Computed values

LaRhGe [C2/m], (110) surface, 8.2 Å film by HSE06 (remark: doubtful: it includes the strain energy of another functional's geometry) => surface energy 1.43 J/m2
ZrTaC2 [P4/nmm], (100) surface, 4.8 Å film by r2SCAN => surface energy 3.53 J/m2
(11-20)-oriented Y3AuZn2 surface [P-3m1], 12.5 Å film by r2SCAN => surface energy 1.12 J/m2
(001)-oriented Y6Ru5Ag surface [Immm], 7.2 Å film by HSE06 (remark: doubtful: it includes the strain energy of another functional's geometry) => surface energy 1.84 J/m2
(110)-oriented Sr2Ca2In2N surface [I4_1/amd], 7.3 Å film by r²SCAN+D3(BJ)-ATM (remark: doubtful: it includes the strain energy of another functional's geometry) => surface energy 0.88 J/m2
(110)-oriented VWGe4 surface [P4/mmm], 4.6 Å film by r2SCAN => surface energy 1.58 J/m2
(010)-oriented Co2PtNi3 surface [Amm2], 3.9 Å film by PET-OMat-S (machine-learned potential) (remark: doubtful: the cell's symmetry or starting geometry may have kept it from a lower structure) => surface energy 2.26 J/m2
(010)-oriented Co2PtNi4 surface [Imm2], 3.5 Å film by PET-OMat-S (machine-learned potential) => surface energy 2.29 J/m2
PtAuCuIn [I-4m2], (100) surface, 4.0 Å film by HSE06 (remark: doubtful: it includes the strain energy of another functional's geometry) => surface energy 1.14 J/m2
(100)-oriented CaNiRuGe2 surface [I-4m2], 6.0 Å film by PBEsol => surface energy 1.61 J/m2
(11-20)-oriented Ga4NP2As surface [P3m1], 9.3 Å film by PET-OMat-S (machine-learned potential) (remark: doubtful: the cells may differ in a second way, such as a distortion that only some of them made, so their differences needn't come from the stated change) => surface energy 0.23 J/m2
(010)-oriented ZnGaSnSb3 surface [Imm2], 8.9 Å film by PBEsol => surface energy 0.53 J/m2
(001)-oriented Hf3TiIn surface [Cmcm], 8.7 Å film by r2SCAN => surface energy 1.74 J/m2
(100)-oriented V4Ru4Ir5 surface [I4/m], 14.5 Å film by PBEsol => surface energy 3.50 J/m2
(10-10)-oriented Hf6AgSb2 surface [P-62m], 20.0 Å film by HSE06 (remark: doubtful: it includes the strain energy of another functional's geometry) => surface energy 1.77 J/m2
(100)-oriented TaNi5 surface [C2/m], 11.4 Å film by PBEsol => surface energy 2.72 J/m2
(100)-oriented Pd7GaAs2 surface [I4/mmm], 3.9 Å film by HSE06 (remark: doubtful: it includes the strain energy of another functional's geometry) => surface energy 1.04 J/m2
Co2PtNi2 [R-3m], (10-11) surface, 6.7 Å film by PBEsol => surface energy 2.42 J/m2
(100)-oriented BaYBi surface [I4/mmm], 9.8 Å film by PET-OMAD-S (machine-learned potential) => surface energy 0.58 J/m2
CoNiCuAl3 [P4mm], (110) surface, 4.1 Å film by HSE06 (remark: doubtful: it includes the strain energy of another functional's geometry) => surface energy 1.55 J/m2
(110)-oriented HoAuPb surface [F-43m], 4.8 Å film by PBEsol+SOC => surface energy 0.96 J/m2
(110)-oriented ScV4Ru5 surface [P4/mmm], 6.4 Å film by r2SCAN => surface energy 2.38 J/m2
(010)-oriented Ti3Pt2PdZn2Al surface [Amm2], 6.4 Å film by HSE06 (remark: doubtful: it includes the strain energy of another functional's geometry) => surface energy 2.22 J/m2
(001)-oriented Ta2Mn surface [I4/mmm], 4.8 Å film by PBEsol => surface energy 3.31 J/m2